[PBEsol] AlGaN2 (R-3m), (10-10) surface, 5.1 Å film (remark: doubtful: it includes the strain energy of another functional's geometry): surface energy = 2.63 J/m2
[r2SCAN] AlCu (P-6m2, hexagonal), (11-20) face, d_slab = 5.5 Å (remark: doubtful: the k-mesh, or the interpolation on it, may be too coarse): surface energy = 1.28 J/m2
[SevenNet-l3i5+D3(BJ) (machine-learned potential)] AlSb (F-43m), (110) surface, 4.4 Å film: surface energy = 0.63 J/m2
[PBEsol] InAl3AsBi3 (Cm, monoclinic), (010) face, d_slab = 6.6 Å: surface energy = 0.44 J/m2
[PBE] TiAl2 (Cmmm, orthorhombic), (100) face, d_slab = 7.9 Å: surface energy = 1.74 J/m2
[PBE] MgSiN2 (R3m, rhombohedral), (11-20) face, d_slab = 9.3 Å: surface energy = 0.87 J/m2
[PBEsol+D3(BJ)] NaCl-type SnAs, (110) face, d_slab = 12.1 Å (remark: doubtful: it includes the strain energy of another functional's geometry): surface energy = 0.95 J/m2
[MACE-MPA-0 (machine-learned potential)] Pb5S4Se (R-3m), (11-20) surface, 6.3 Å film: surface energy = 0.44 J/m2
[MS2] HgTe (F-43m, cubic), (110) face, d_slab = 13.8 Å (remark: doubtful: it includes the strain energy of another functional's geometry): surface energy = 0.17 J/m2
[PBEsol] CaBi2 (Cmcm, orthorhombic), (010) face, d_slab = 8.4 Å: surface energy = 0.66 J/m2
[r2SCAN] HfTaNbC3 (Imm2, orthorhombic), (100) face, d_slab = 9.5 Å: surface energy = 3.54 J/m2
[PET-MAD-S 1.6 (machine-learned potential)] WTiO4 (Cmmm, orthorhombic), (010) face, d_slab = 10.4 Å: surface energy = 1.02 J/m2